Q: What does LAK on r²SCAN geometries give for an O atom (bonded to 1 In, 1 Ga and 1 Zn; 2.60 Å from the defect) at interstitial H (charge -1; as H on metal; nearest metals Zn at 1.7 Å, Ga at 1.7 Å, Ga at 3.1 Å, In at 3.4 Å and In at 3.4 Å) in amorphous InGaZnO4 (remark: such values missed their lab check; a learned potential made the glass; usually not the lowest form at this charge; includes a lasting rearrangement of the glass)?
A: The quadrupole coupling C_Q of ¹⁷O is 4.50 MHz.